| Formula | Symmetry | Case | Theory | Result |
|---|---|---|---|---|
| cubic NaI | Fm-3m | +2.4% biaxial strain in the (110) plane | PBEsol | strain energy 2.685 meV per atom; mean in-plane stress (negative in compression) 0.692 GPa |
| rhombohedral BiRuO3 | R3c | -1.5% uniaxial strain along [0001] | SevenNet-l3i5 (machine-learned potential) | strain energy 0.586 meV per atom; axial stress under uniaxial loading (tensile positive) -1.025 GPa |